Simulation summary

* InSnS2Br (P21/m): r2SCAN+rVV10 main component Vzz of the EFG tensor at In 12.1 ×10²¹ V/m², asymmetry parameter of the electric field gradient at In 0.86, magnitude of CQ(In) 226 MHz, highest In NQR frequency 35.3 MHz, main component Vzz of the EFG tensor at Sn -14.2 ×10²¹ V/m², asymmetry parameter of the electric field gradient at Sn 0.16